Calculations on triclinic CsKSiO3 (space group P-1) with r²SCAN yield an electrons per atom (filled shells, Cs 5p) of 5.9, a band centre from the valence band top (filled shells, Cs 5p) of -6.95 eV, an electrons per atom (filled shells, K 3p) of 6.0, a band centre from the valence band top (filled shells, K 3p) of -11.99 eV, an electrons per atom (filled shells, Si 3p) of 0.9 and a band centre from the valence band top (filled shells, Si 3p) of -3.51 eV. Calculations on hexagonal BaPd3Ga2 (space group P6/mmm) with r²SCAN yield an electrons per atom (filled shells, Ba 5p) of 5.9, a band centre from the Fermi level (filled shells, Ba 5p) of -13.87 eV, an electrons per atom (filled shells, Pd 4d) of 9.4, a band centre from the Fermi level (filled shells, Pd 4d) of -3.42 eV, an electrons per atom (filled shells, Ga 4s) of 1.3 and a band centre from the Fermi level (filled shells, Ga 4s) of -6.85 eV.